Computed values

At the DFT (r2SCAN) level, a Zn atom (bonded to 4 O; 3.33 Å from the defect) at an O vacancy (charge +2; the missing O was bonded to 4 Zn; nearest metals Zn at 2.3 Å, Zn at 2.4 Å, Zn at 2.6 Å, Zn at 3.3 Å and Zn at 3.4 Å) in a-GaZnO (Ga:Zn = 1:5) (remark: not checked against measurements; a learned potential made the glass; without the cell's charged background, about 0.2 eV higher per unit of positive charge; with the core hole its sign may differ) shows an initial-state Zn 1s binding energy relative to the average for zinc in the defect-free film of -0.31 eV and a Zn 1s binding energy shift in the initial-state approximation, relative to the same atom without the defect of 0.01 eV.
According to ωB97X-D3(BJ), the homogeneous gas reaction in which RuCl₄ and GeH₄ swap ligands to yield RuHCl₃ and GeH₃Cl (remark: a ground state's spin is unsure) has a ΔSr(T = 298 K, P = 1 bar) of 24.0 J/(mol K) and a ΣZPE(products) − ΣZPE(reactants) of 4.5 kJ mol⁻¹.
According to r2SCAN+rVV10, the reaction Si-Si + HCl → Si-Cl + H-Si of one molecule with one Si-Si bond in SiN:H (Si-rich, amorphous, H content 13 at.%, model Si₅₂N₅₆H₁₆) (at one 2.43 Å bond picked for a low transition state, with the attacked Si bonded to 1 H, 2 N and 1 Si, and the leaving Si to 3 N and 1 Si at angles of 91°, 98° and 145° to the bond) (remark: this method missed its lab check on reaction energies; the glass is a bond-switching model) has a ΔrG at 25 °C and gas partial pressures of 1 bar each of 0.28 eV, a ΔrG at 400 °C and gas partial pressures of 1 bar each of 0.89 eV and a ΔrG at 900 °C and gas partial pressures of 1 bar each of 1.68 eV.
According to DD-PBE0 on HSE06 geometries, the beryllium–nitrogen complex (Be_C–N_C) in diamond (C) (charge +1, spin 1, about C3v symmetry, nucleus: Be with 1 N at 1.59 Å and 3 C at 1.71 Å, part of the defect, 1.71 Å from the atom with the most spin) has an A_iso(⁹Be) of 2.39 MHz, an axial component b of the beryllium-9 hyperfine tensor (A∥ = A_iso + 2b) of 1.77 MHz, a beryllium-9 nuclear quadrupole coupling constant (NQCC) of -0.54 MHz and a spin density integrated over the atom's Voronoi cell of 0.213 electrons.
According to rev-vdW-DF2, HCl/Al-terminated Al₃Ta(110) with an Cl precoverage of 8.6 nm⁻² (A = 1.4 nm²) (remark: the surface itself rearranges; the layer has a lower arrangement that the search missed; may include a further rebuilding of the surface) has a d(Cl–H) in the adsorbate of 1.31 Å.
According to DFT (r2SCAN), the beryllium–phosphorus complex (Be_In–P_In) in cubic InP [#216] (Cs geometry, charge q = +1) (remark: further local modes may be missing; the cell may be too small) has an average distance between the defect Be and its 3 neighbouring P atoms in a supercell of 64 lattice sites sampled at a single k-point of 2.239 Å, an average P–P bond length over 4 bonds to the defect P in a 64-site supercell with one k-point of 2.273 Å and a total spin moment m_spin of 0 Bohr magnetons.
According to HSE06 ΔSCF on r2SCAN+rVV10 geometries, a C atom (in a molecule with no bond to the surface; bonded to 3 H and C; one of 6 alike) of intact adsorbed W(NtBu)2(NMe2)2 on β-Si₃N₄ (0001) facet functionalized with NH₂ at 6.0/nm² and NH at 6.0/nm² (adsorbate coverage of 0.67 per nm²) (remark: not checked against measurements) has a core-level C 1s binding-energy shift (relative to C bonded to 3 H and C in gaseous W(NtBu)2(NMe2)2) of -0.77 eV.
At the DFT (r2SCAN) level, Na on Cd's site at the Cd core of the Frank partial of interstitial type in CdTe [#216] (b = 1/3⟨111⟩, line direction ⟨110⟩, stacking fault on (111), lowest-energy core structure found, one defect per 18.5 Å of dislocation line) (remark: not checked against measurements; includes the potential of a charged line, which depends on the cell) shows a charge transition level ε(+1/-1) at the dislocation core, relative to the bulk VBM of 0.97 eV.
At the RPBE on r2SCAN geometries level, vacancy-mediated migration of rhodium in WSi₂ [#139] (W-site substitutional–vacancy pair, vacancy also on the W site) (remark: the same calculation in r2SCAN missed its lab check; may not be converged with the cell's size; an upper bound) shows an activation energy of diffusion at a fixed vacancy concentration of 6.08 eV.
At the DD-PBE0 level, interstitial H in amorphous In-Ga-Zn-O with an In:Ga:Zn atomic ratio of 3:1:2 (EF at CBM, ½H₂ as reference state, 168-atom structure no. 3) (remark: a learned potential made the glass; the activation energy is too high, to judge by measurements; corrected for the glass's own relaxation) shows a formation plus migration energy for long-range diffusion, from the lowest-energy site, charge state +1 of 0.41 eV.
At the HSE06 on r2SCAN+rVV10 geometries level, P21/c-ZrO₂ (in-plane lattice fixed to the polar phase's (101) plane at -1% biaxial strain, most stable orientation of this phase) (remark: not checked against measurements; the monoclinic phase is strongly distorted) shows a ΔE_HOMO relative to the polar Pca2_1 film, aligned at the anions of -0.21 eV and a CBO with respect to the polar Pca21 film, aligned at the anions of 0.26 eV.
At the RPBE//rev-vdW-DF2 level, the elementary step O₂* → 2O* on Ru(0001) in the presence of 5.9 CH₃* per nm² (A = 1.02 nm²) (remark: not checked against measurements; an adsorbed state may be short-lived) shows a reaction energy with each species adsorbed separately of -3.17 eV.
According to ωB97M-V/C-PCM//B3LYP-D4, NH₃-assisted hydrolysis of the Si–O bond in the silicon oxynitride cluster model Si(NH₂)(OH)₂-OSiH₃ in aqueous solution (3 additional explicit H₂O, etchant at 1 mol L⁻¹, associative reaction path) (remark: this method missed its lab check; probably overstates the barrier, as another protonated group would leave first) has a ΔG‡(25 °C, largest rise from reactants or any earlier minimum, incl. off-path) of 72.4 kJ mol⁻¹ and a log₁₀(k_TST/s⁻¹) per bond (25 °C, [etchant] = 1 M) of 0.1.
At the PBE0-D3(BJ)//ωB97X-D3(BJ) level, the gas-phase dissociative electron attachment e⁻ + Zr(vinyl)(NMe2)3 → Zr(vinyl)(NMe2)2⁻ + NMe2 (remark: not checked against measurements) shows a minimum energy thermochemically required for the reaction at 0 K of 3.55 eV.
According to transition-state theory on HSE06-D3(BJ)//r2SCAN+rVV10, the ligand transfer O* + SOBr2 → O-SOBr* + Br*, which hands Br to a top Mg atom (originally bonded to 5 O) on bare MgO(100) surface (cell area 1.41 nm²) (remark: not checked against measurements; the ligand ends on another atom) has a common logarithm of the elementary-step rate constant in s⁻¹ at 150 °C, referenced to the adsorbed state of 5.8, a common logarithm of the elementary-step rate constant in s⁻¹ at 250 °C, referenced to the adsorbed state of 7.1 and a common logarithm of the elementary-step rate constant in s⁻¹ at 350 °C, referenced to the adsorbed state of 8.0.
At the ωB97M-V//ωB97X-D3(BJ) level, the gas-phase dissociation CrO2Et2⁺ (rearranged) → CrO2Et⁺ + C2H5 (remark: not checked against measurements; unsure, as CCSD(T) disagrees) shows a dissociation energy D_0 of 3.27 eV.